An O atom (bonded to 4 Zn; 3.79 Å from the defect) at an O vacancy (charge 0; the missing O was bonded to 1 Ga and 2 Zn; nearest metals Zn at 1.3 Å, Ga at 1.6 Å, Zn at 2.2 Å, Zn at 3.4 Å and Ga at 3.4 Å) in amorphous gallium zinc oxide with an atomic Ga:Zn ratio of 1:2 was studied in HSE06 on r2SCAN geometries (remark: such values missed their lab check; a learned potential made the glass), where its quadrupole coupling C_Q of ¹⁷O equals 2.43 MHz. An O atom (bonded to 1 In and 2 Ga at 1.79 to 2.16 Å) in amorphous indium gallium oxide with an atomic In:Ga ratio of 1:5 (melt-quench model no. 4, without defects) was studied in r2SCAN (remark: such values missed their lab check; a learned potential made the glass), where its quadrupole coupling C_Q of ¹⁷O equals 5.11 MHz and its field-gradient asymmetry η equals 0.71. Within LAK on r2SCAN geometries, an O atom (bonded to 3 In and 2 Zn; 3.07 Å from the defect) at an O vacancy (charge +2; the missing O was bonded to 4 In and 1 Zn; nearest metals In at 2.3 Å, In at 2.3 Å, Zn at 2.4 Å, In at 2.4 Å and In at 2.5 Å) in amorphous indium zinc oxide with an atomic In:Zn ratio of 2:1 (remark: such values missed their lab check; a learned potential made the glass) is found to have a quadrupole coupling C_Q of ¹⁷O of -1.57 MHz. Within r2SCAN, an O atom (bonded to 3 Ga at 1.83 to 1.89 Å) (the lower in coupling of 2 such) in amorphous Ga-Zn oxide (Ga:Zn = 5:1) (defect-free, quenched sample 8) (remark: such values missed their lab check; a learned potential made the glass) is found to have a quadrupole coupling C_Q of ¹⁷O of 6.11 MHz and a field-gradient asymmetry η of 0.39. An O atom (bonded to 2 In, 1 Ga and 1 Zn; 3.99 Å from the defect) at interstitial H (charge -1; as a hydroxyl; nearest metals In at 2.6 Å, In at 2.7 Å, In at 2.8 Å, Zn at 3.2 Å and In at 3.2 Å) in amorphous mixed oxide of indium, gallium and zinc in the atomic proportions 4:1:1 was studied in HSE06 on r2SCAN geometries (remark: such values missed their lab check; a learned potential made the glass; it may ionize in a larger cell; metals trap two of the electrons, and in HSE06 such forms are almost never as stable as charge +1), where its quadrupole coupling C_Q of ¹⁷O equals -3.49 MHz. Within HSE06 on r2SCAN geometries, an O atom (bonded to 1 In and 2 Ga at 1.86 to 2.25 Å) in amorphous indium gallium oxide with an atomic In:Ga ratio of 1:2 (melt-quench model no. 6, without defects) (remark: such values missed their lab check; a learned potential made the glass) is found to have a quadrupole coupling C_Q of ¹⁷O of 6.17 MHz. An O atom (bonded to 1 In and 3 Zn at 1.88 to 2.27 Å) in amorphous mixed oxide of indium, gallium and zinc in the atomic proportions 1:1:2 (melt-quench model no. 7, without defects) was studied in HSE06 on r2SCAN geometries (remark: such values missed their lab check; a learned potential made the glass), where its quadrupole coupling C_Q of ¹⁷O equals 2.57 MHz. Within HSE06 on r2SCAN geometries, an O atom (bonded to 3 Ga at 1.88 to 1.96 Å) in amorphous-phase Ga₂O₃ (melt-quench model no. 8, without defects) (remark: such values missed their lab check; a learned potential made the glass) is found to have a quadrupole coupling C_Q of ¹⁷O of 3.33 MHz. Within HSE06 on r2SCAN geometries, an O atom (bonded to 3 In; 2.85 Å from the defect) at an O vacancy holding one H (charge -1; as H on metal; the missing O was bonded to 3 In and 1 Ga; nearest metals Ga at 1.8 Å, In at 2.2 Å, In at 2.4 Å, In at 2.5 Å and Ga at 3.4 Å) in amorphous In-Ga-Zn oxide (In:Ga:Zn = 2:1:2) (remark: such values missed their lab check; a learned potential made the glass; it may ionize in a larger cell; metals trap two of the electrons, and in HSE06 such forms are almost never as stable as charge +1; the sign means little, as η is near 1) is found to have a quadrupole coupling C_Q of ¹⁷O of 2.23 MHz. Within HSE06 on r2SCAN geometries, an O atom (bonded to 2 In and 1 Ga; 2.71 Å from the defect) at an O vacancy holding one H (charge -1; as H on metal; the missing O was bonded to 2 In and 2 Ga; nearest metals Ga at 1.6 Å, In at 2.1 Å, Ga at 2.2 Å, In at 2.8 Å and Zn at 3.4 Å) in amorphous mixed oxide of indium, gallium and zinc in the atomic proportions 3:2:1 (remark: such values missed their lab check; a learned potential made the glass; it may ionize in a larger cell; metals trap two of the electrons, and in HSE06 such forms are almost never as stable as charge +1; the sign means little, as η is near 1) is found to have a quadrupole coupling C_Q of ¹⁷O of 5.21 MHz. An O atom (bonded to 4 In at 2.14 to 2.37 Å) in amorphous In-Ga-Zn oxide (In:Ga:Zn = 3:1:1) (defect-free, quenched sample 6) was studied in r2SCAN (remark: such values missed their lab check; a learned potential made the glass), where its quadrupole coupling C_Q of ¹⁷O equals -2.92 MHz and its field-gradient asymmetry η equals 0.22. An O atom (bonded to 3 In and 1 Zn; 2.34 Å from the defect) at an O vacancy holding two H (charge +2; as one H on metal and a hydroxyl; the missing O was bonded to 3 In; nearest metals In at 2.0 Å, In at 2.1 Å, In at 2.3 Å, Zn at 3.4 Å and In at 3.6 Å) in amorphous indium zinc oxide with an atomic In:Zn ratio of 5:1 was studied in LAK on r2SCAN geometries (remark: such values missed their lab check; a learned potential made the glass; the sign means little, as η is near 1), where its quadrupole coupling C_Q of ¹⁷O equals -0.98 MHz. An O atom (bonded to 2 Ga and 1 Zn; 3.28 Å from the defect) at interstitial H (charge -1; as a hydroxyl; nearest metals Ga at 2.3 Å, Zn at 2.4 Å, Ga at 2.5 Å, Ga at 2.5 Å and Zn at 2.7 Å) in amorphous gallium zinc oxide with an atomic Ga:Zn ratio of 2:1 was studied in LAK on r2SCAN geometries (remark: such values missed their lab check; a learned potential made the glass; metals trap two of the electrons; includes a lasting rearrangement of the glass), where its quadrupole coupling C_Q of ¹⁷O equals 5.45 MHz. An O atom (of a hydroxyl; neighbours Zn at 1.98 Å (which has 4 O), Zn at 2.12 Å (4 O), Zn at 2.25 Å (3 O); H at 0.994 Å; 0.99 Å from the defect) at interstitial H (charge -1; as a hydroxyl; nearest metals Zn at 2.5 Å, Zn at 2.5 Å, Zn at 2.8 Å, Zn at 2.9 Å and Ga at 3.0 Å) in amorphous Ga-Zn oxide (Ga:Zn = 1:5) was studied in r2SCAN (remark: such values missed their lab check; a learned potential made the glass; metals trap two of the electrons, and in HSE06 such forms are almost never as stable as charge +1; includes a lasting rearrangement of the glass), where its quadrupole coupling C_Q of ¹⁷O equals -4.12 MHz and its field-gradient asymmetry η equals 0.46. Within r2SCAN, an O atom (bonded to 1 In and 3 Zn; 3.91 Å from the defect) at interstitial H (charge -1; as a hydroxyl; nearest metals Zn at 2.3 Å, In at 2.4 Å, Zn at 2.5 Å, Zn at 2.6 Å and In at 3.1 Å) in amorphous indium zinc oxide with an atomic In:Zn ratio of 1:2 (remark: such values missed their lab check; a learned potential made the glass; it may ionize in a larger cell; metals trap two of the electrons, and in HSE06 such forms are almost never as stable as charge +1; includes a lasting rearrangement of the glass; the sign means little, as η is near 1) is found to have a quadrupole coupling C_Q of ¹⁷O of 2.44 MHz and a field-gradient asymmetry η of 0.92. Within r2SCAN, an O atom (bonded to 2 Ga and 1 Zn; 4.00 Å from the defect) at an O vacancy with one H 2.1 Å away (charge -1; as H on metal; the missing O was bonded to 1 Ga and 2 Zn; the metals nearest to the vacant site are Zn at 1.4 Å, Ga at 1.6 Å, Zn at 2.8 Å, Zn at 3.4 Å and Zn at 3.6 Å) in amorphous-phase InGaZnO₄ (remark: such values missed their lab check; a learned potential made the glass; metals trap two of the electrons, and in HSE06 such forms are almost never as stable as charge +1; the sign means little, as η is near 1) is found to have a quadrupole coupling C_Q of ¹⁷O of -4.50 MHz and a field-gradient asymmetry η of 0.93. Within LAK on r2SCAN geometries, an O atom (bonded to 1 In and 2 Ga; 2.75 Å from the defect) at an O vacancy holding two H (charge 0; as two H on metals; the missing O was bonded to 2 Ga and 1 Zn; nearest metals Ga at 1.7 Å, Zn at 2.6 Å, Ga at 2.6 Å, Ga at 3.1 Å and Ga at 3.1 Å) in amorphous mixed oxide of indium, gallium and zinc in the atomic proportions 1:2:1 (remark: such values missed their lab check; a learned potential made the glass; includes a lasting rearrangement of the glass) is found to have a quadrupole coupling C_Q of ¹⁷O of 5.40 MHz. An O atom (bonded to 1 In and 2 Ga; 3.47 Å from the defect) at an O vacancy (charge +2; the missing O was bonded to 2 In and 2 Ga; nearest metals In at 1.8 Å, Ga at 2.1 Å, In at 2.2 Å, Ga at 2.6 Å and Ga at 3.4 Å) in amorphous indium gallium oxide with an atomic In:Ga ratio of 2:1 was studied in LAK on r2SCAN geometries (remark: such values missed their lab check; a learned potential made the glass; includes a lasting rearrangement of the glass), where its quadrupole coupling C_Q of ¹⁷O equals -3.65 MHz. An O atom (bonded to 2 Ga and 1 Zn; 2.86 Å from the defect) at an O vacancy (charge 0; the missing O was bonded to 2 Ga and 1 Zn; nearest metals Ga at 1.4 Å, Zn at 1.8 Å, Ga at 2.0 Å, Zn at 3.1 Å and Zn at 3.2 Å) in amorphous gallium zinc oxide with an atomic Ga:Zn ratio of 1:1 was studied in r2SCAN (remark: such values missed their lab check; a learned potential made the glass), where its quadrupole coupling C_Q of ¹⁷O equals 4.03 MHz and its field-gradient asymmetry η equals 0.58. Within r2SCAN, an O atom (bonded to 1 In and 3 Zn; 2.82 Å from the defect) at two interstitial H from a split H2 (charge 0; as one H on metal and a hydroxyl; the metals nearest to either H are Zn at 1.7 Å, Zn at 1.7 Å, Zn at 2.3 Å, Zn at 2.4 Å and Zn at 2.6 Å) in amorphous indium zinc oxide with an atomic In:Zn ratio of 1:5 (remark: such values missed their lab check; a learned potential made the glass) is found to have a quadrupole coupling C_Q of ¹⁷O of 1.50 MHz and a field-gradient asymmetry η of 0.61. An O atom (neighbours Zn at 1.96 Å (which has 4 O), In at 2.15 Å (5 O), In at 2.27 Å (6 O), In at 2.33 Å (6 O); 2.14 Å from the defect) at an O vacancy (charge +2; the missing O was bonded to 2 In and 2 Zn; nearest metals Zn at 2.2 Å, In at 2.3 Å, In at 2.5 Å, Zn at 2.5 Å and In at 3.4 Å) in amorphous mixed oxide of indium, gallium and zinc in the atomic proportions 10:1:1 was studied in r2SCAN (remark: such values missed their lab check; a learned potential made the glass; the sign means little, as η is near 1), where its quadrupole coupling C_Q of ¹⁷O equals -2.36 MHz and its field-gradient asymmetry η equals 0.92. An O atom (bonded to 2 Ga and 1 Zn at 1.83 to 1.96 Å) in amorphous In-Ga-Zn oxide (In:Ga:Zn = 2:3:1) (defect-free, quenched sample 3) was studied in r2SCAN (remark: such values missed their lab check; a learned potential made the glass), where its quadrupole coupling C_Q of ¹⁷O equals 4.99 MHz and its field-gradient asymmetry η equals 0.38. Within HSE06 on r2SCAN geometries, an O atom (bonded to 3 In; 2.40 Å from the defect) at interstitial H (charge -1; as a hydroxyl; nearest metals In at 2.5 Å, Ga at 2.7 Å, In at 2.8 Å, In at 2.8 Å and In at 3.1 Å) in amorphous indium gallium oxide with an atomic In:Ga ratio of 3:1 (remark: such values missed their lab check; a learned potential made the glass; metals trap two of the electrons, and in HSE06 such forms are almost never as stable as charge +1) is found to have a quadrupole coupling C_Q of ¹⁷O of 3.94 MHz.